Simulation summary

Calculations on the V-on-Mo substitutional defect in freestanding 1L-MoS₂ (2H, biaxial strain ε = +2%) with HSE06 (remark: a hybrid suits the metal reservoir poorly; not checked against measurements) yield a ΔH_f of the neutral defect from bcc V and bcc Mo of 0.18 eV. Calculations on Se-site W in free-standing 2H-WSe₂ single layer with HSE06 (remark: not checked against measurements) yield a formation energy when neutral (from bcc W and solid Se) of 6.44 eV, a formation energy in charge state 0 with the chemical potentials at the W-rich limit of 5.47 eV and a formation energy in charge state 0 with the chemical potentials at the Se-rich limit of 8.38 eV.